{"compound": "uncovered (100) face of copper", "system": "F atom (bonded to 2 Cu of the surface; one of 2 alike) of reacted NF3 (split into FN (on Cu) and 2 × F (on Cu)), coverage = 0.99/nm2", "method": "r2SCAN ΔSCF on r2SCAN+rVV10 geometries", "remark": "its lab check passed, but had no case like this; other products may be lower", "F 1s core-level binding energy (CLBE, Fermi-level reference, aligned to one measured peak) [eV]": 682.79}
{"compound": "AlN(0001) with 3/4 ML of F (1 ML = one per top-layer Al atom)", "system": "surface F atom (bonded to Al, and to Ga of the adsorbate; 0.1 Å below the adsorbate-free surface's top heavy atom) beside intact adsorbed GaMe3, coverage = 1.00/nm2", "method": "HSE06 ΔSCF on r2SCAN+rVV10 geometries", "remark": "its lab check passed, but had no case like this; the slab has an unscreened polarization field; the slab's own field lowers the top's lines by roughly 0.55 eV against the substrate's; at best metastable, as a reacted form is lower; a bond of the surface opens", "F 1s binding energy (referenced to the vacuum level of the adsorbate-free surface, calibrated to one measured line) [eV]": 692.12}
{"compound": "clean MgO(100) surface", "system": "F atom (in F5W; bonded to W, and to Mg of the surface; one of 3 alike) of the adsorbed product of the step WF6 → WF5* + F*, coverage = 0.71/nm2", "method": "PBEsol ΔSCF on r2SCAN+rVV10 geometries", "remark": "its lab check passed, but had no case like this; the product may have lower forms", "F 1s binding energy (referenced to the vacuum level of the adsorbate-free surface, calibrated to one measured line) [eV]": 689.41}
{"compound": "bare α-Al2O3(0001)", "system": "F atom (in F4W; bonded to W; one of 2 alike) of the adsorbed product of the step WF5* → WF4* + F* (earlier: WF6 dissociates at its bond to F), coverage 0.73 per nm²", "method": "HSE06 ΔSCF on r2SCAN+rVV10 geometries", "remark": "its lab check passed, but had no case like this; the product may have lower forms; less sure, as electrons probably drifted into a level that the hole pulls down", "F 1s binding energy (referenced to the vacuum level of the adsorbate-free surface, calibrated to one measured line) [eV]": 690.36}
{"compound": "fluorinated monoclinic HfO2(-111), with 18.3 F per nm²", "system": "surface F atom (bonded to Hf; 0.5 Å below the adsorbate-free surface's top heavy atom) beside intact adsorbed H2O2, coverage 0.76 per nm²", "method": "HSE06 ΔSCF on r2SCAN+rVV10 geometries", "remark": "its lab check passed, but had no case like this; the surface is metastable, as it has a lower form; a bond of the surface opens", "F 1s binding energy (referenced to the vacuum level of the adsorbate-free surface, calibrated to one measured line) [eV]": 691.15}
{"compound": "bare W(110)", "system": "F atom (bonded to C; one of 3 alike) of intact adsorbed CF3COOH, coverage 0.88 per nm²", "method": "PBEsol ΔSCF on r2SCAN+rVV10 geometries", "remark": "its lab check passed, but had no case like this", "F 1s core-level binding energy (CLBE, Fermi-level reference, aligned to one measured peak) [eV]": 687.69}
{"compound": "bare In0.5Ga0.5As(110)", "system": "F atom (bonded to Ga and In of the surface) of reacted NF3 (split into F2N (on As) and F (on Ga and In)), coverage 0.69 per nm²", "method": "HSE06 ΔSCF on r2SCAN+rVV10 geometries", "remark": "its lab check passed, but had no case like this; the alloy is an ordered stand-in; other products may be lower", "F 1s binding energy (referenced to the vacuum level of the adsorbate-free surface, calibrated to one measured line) [eV]": 689.14}
{"compound": "Si0.75Ge0.25(001) channel strained to Si with HfO2/SiO2 as gate dielectric", "system": "added F atom (bonded to 1 Si at 1.68 Å; 1.1 Å into the amorphous SiO2 from the Si0.75Ge0.25/SiO2 interface at the channel's upper face) at an O vacancy with added F (charge -1; 0.6 Å into the amorphous SiO2 from the Si0.75Ge0.25/SiO2 interface at the channel's upper face) in a stack", "method": "PBEsol ΔSCF on HSE06 geometries", "remark": "atoms' shifts narrowly missed their lab check; one small model of the interface; the alloy is an ordered stand-in", "F 1s BE referenced to the Si0.75Ge0.25 VBM (calibrated to a single experimental peak) [eV]": 684.26}
{"compound": "SiO2 on the polar faces of 4H-SiC", "system": "added F atom (bonded to 2 Si at 1.69 to 1.84 Å with an angle of 167°; 1.0 Å into the amorphous SiO2 from the interface at the Si face (0001) of 4H-SiC) at an O vacancy with added F (charge +1; 0.9 Å into the amorphous SiO2 from the interface at the Si face (0001) of 4H-SiC) in a stack", "method": "r2SCAN ΔSCF on HSE06 geometries", "remark": "atoms' shifts narrowly missed their lab check; one small model of the interface", "F 1s XPS peak position in binding energy (4H-SiC VBM at zero, calibrated to one measured peak) [eV]": 687.96}
{"compound": "amorphous Al2O3 on amorphous InGaZnO4", "system": "added F atom (bonded to 1 Al at 1.73 Å and 1 In at 2.30 Å with an angle of 117°; 2.3 Å into the amorphous Al2O3 from the interface) at an O vacancy with added F (charge +1; 2.3 Å into the amorphous Al2O3 from the interface) in a stack", "method": "r2SCAN ΔSCF on HSE06 geometries", "remark": "atoms' shifts narrowly missed their lab check; one small model of the interface", "core-level F 1s binding energy (on a scale that puts the mean O 1s line of the amorphous Al2O3 at 531 eV, calibrated to one measured line of each element) [eV]": 686.04}
{"compound": "uncovered (110) face of molybdenum", "system": "F atom (bonded to Si) of intact adsorbed SiF2, coverage = 0.89/nm2", "method": "RPBE ΔSCF on r2SCAN+rVV10 geometries", "remark": "its lab check passed, but had no case like this", "F 1s core-level binding energy (CLBE, Fermi-level reference, aligned to one measured peak) [eV]": 685.36}
{"compound": "TiN(111)/orthorhombic Hf0.5Zr0.5O2/TiN(111) stack with 5.6 additional O atoms per nm²", "system": "added F atom (bonded to 5 Ti at 2.06 to 2.52 Å; 1.6 Å into the electrode from the electrode's outer plane that the polarization points towards) at interstitial F (1.6 Å into the electrode from the electrode's outer plane that the polarization points towards) in a stack", "method": "r2SCAN ΔSCF", "remark": "atoms' shifts narrowly missed their lab check; one small model of the interface; the oxide has a head-to-head domain wall; includes a wider rearrangement of the stack; atoms move off their sites; the defect has rebonded away from its first site", "F 1s XPS peak position in binding energy (EF = 0, calibrated to one measured peak) [eV]": 686.22}